With r²SCAN, we obtain for NiSn2(110) (Fm-3m) (spin-unpolarized) a vacuum work function of 4.5 eV.
Calculations on CaLaMgTaO6 (P21) with r²SCAN yield a formation enthalpy of -3.4 eV atom⁻¹.
Calculations on Zr5NbC6 (C2/m) with r²SCAN yield a formation enthalpy of -1.0 eV atom⁻¹.
Calculations on Mg2Fe2O5 (Cmcm) with r²SCAN yield a bulk modulus K of 180 GPa.